{"formula": "magnesium indium bromide MgInBr3", "sg": "Pnma, no. 62", "case": "(100) surface, terminated by In over Br, Br, Mg, In, Br, Br and Mg", "xc": "r2SCAN+rVV10", "surface energy [J/m2]": 0.3}
{"formula": "RbIO4", "sg": "I41/a", "case": "O vacancy, in equilibrium with the phases into which the crystal would decompose", "xc": "r2SCAN with HSE06 band edges", "remark": "further charges may be stable", "formation energy with Fermi level in mid gap [eV]": 0.03}
{"formula": "HfO2", "sg": "Pca21", "case": "La on Hf's site next to Ta on Hf's site", "xc": "HSE06", "remark": "some electrons of La_Hf–Ta_Hf(-4) may be the host's own; La_Hf–Ta_Hf(-4) may not be converged", "net spin moment (charge -4) [μB]": 0}
{"formula": "K2Zr(BO3)2", "sg": "R-3m", "case": "K on Zr's site, in the growth that favours it most", "xc": "r2SCAN with HSE06 band edges", "remark": "further charges may be stable", "formation energy with Fermi level at valence band top (charge -2) [eV]": 7.31, "formation energy with Fermi level at valence band top (charge -3) [eV]": 9.64}
{"formula": "bismoclite (BiOCl)", "case": "Se_Cl defect", "xc": "r2SCAN+rVV10 with HSE06 band edges", "transition level above valence band (0/-1) [eV]": 1.39, "transition level below conduction band (0/-1) [eV]": 2.19}
{"formula": "barium indium ruthenium oxide Ba2InRuO6", "sg": "P-3m1, no. 164", "case": "(10-10) surface, terminated by BaO (out of Ba2InRuO) over 2 O, BaInRu (out of Ba2InRuO) and O", "xc": "r2SCAN", "outer atoms move out from slab middle (O) [Å]": -0.05, "outer atoms move out from slab middle (Ba) [Å]": -0.16}
{"formula": "(101) Cd3O2S surface", "sg": "Cc, no. 9", "case": "terminated by Cd over CdO2S, from the bulk band edges", "xc": "r2SCAN", "ionization potential [eV]": 6.1}
{"formula": "tin sulfide SnS2", "sg": "R-3m, no. 166", "case": "Ga_Sn defect, site 6c at 0 0 0.44", "xc": "r2SCAN+rVV10 with HSE06 band edges", "unpaired electrons (charge +1)": 0.00, "unpaired electrons (charge 0)": 1, "unpaired electrons (charge -1)": 0.00}
{"formula": "potassium protactinium tin sulfide K3PaSn2S6", "sg": "C2/m, no. 12", "case": "In_Sn defect", "xc": "r2SCAN+rVV10 with HSE06 band edges", "unpaired electrons (charge +1)": 0.00, "unpaired electrons (charge 0)": 1, "unpaired electrons (charge -1)": 0.00}
{"formula": "(001) La2CuSbS6 surface", "sg": "P21/c, no. 14", "case": "terminated by La2S2 over 2 S and, on the other side, terminated by 2 S over CuSb", "xc": "r2SCAN", "mean surface energy [J/m²]": 0.55, "mean tensile surface stress averaged over directions [N/m]": 0.0}
{"formula": "Ta2GaC MAX phase", "sg": "P63/mmc", "case": "dilute Si solute", "xc": "r2SCAN", "remark": "it replaces Ga; with a chemical potential of -0.21 eV for the replaced atom", "heat of solution from its element [eV]": 0.01}
{"formula": "cubic Y2O3", "sg": "Ia-3", "case": "Al on Y's site next to Si on Y's site", "xc": "HSE06", "remark": "the host may rearrange around Al_Y–Si_Y(+3)", "binding energy (positive if they attract) (Al_Y(+1) + Si_Y(+2) → Al_Y–Si_Y(+3)) [eV]": 0.68}
{"formula": "alphaII-VO(PO4)", "case": "Cl_O defect, site 2c at 0.25 0.25 0.75, in the growth that favours it most", "xc": "r2SCAN+rVV10 with HSE06 band edges", "remark": "further charges may be stable", "formation energy with Fermi level in mid gap [eV]": 1.03}
{"formula": "rock-salt LaP", "case": "H_i defect, in the growth that favours it most", "xc": "r2SCAN+rVV10 with HSE06 band edges", "formation energy with Fermi level in mid gap [eV]": 0.61}
{"formula": "zinc-blende GaP", "case": "H_i-V_P", "xc": "HSE06", "remark": "v_P–H_i can rearrange into a lower defect", "net spin moment (charge +2) [μB]": 0, "net spin moment (charge 0) [μB]": 0, "net spin moment (charge -1) [μB]": 1}
{"formula": "silver zinc gallium selenide AgZn2GaSe4", "sg": "I-42m, no. 121", "case": "interstitial silver (Ag_i) diffusion, ion charge: 1, path: the easiest", "xc": "r2SCAN on a learned potential's paths", "migration barrier [eV]": 0.20}